Calculated properties

Compound & Symmetry & Method & Remark & Hole effective mass (harmonic mean over directions) [mₑ] \\
\hline
Cd$_3$BeSeTe$_3$ & Pmm2 & r²SCAN & - & 0.256 \\
Ba$_4$SbTe$_2$I & I4/mmm & r²SCAN+D3(BJ) & - & 0.425 \\
Hf$_2$ZrPtS$_8$ & C2/m & mTASK & - & 0.820 \\
FrNa$_2$AsS$_4$ & I-42m & LDA+SOC & doubtful & 1.263 \\
Rb$_2$TeF$_4$Br$_2$ & I4/mmm & MS2 & - & 0.737 \\
Ba$_3$STe$_2$ & I4/mmm & WC & - & 0.389 \\
NaBaAgSnS4 & I-4 & r²SCAN & - & 1.074 \\
ordered Mg$_{0.25}$Cd$_{0.5}$Hg$_{0.25}$Se & Pmm2 & GGA-PBEsol & doubtful & 0.158 \\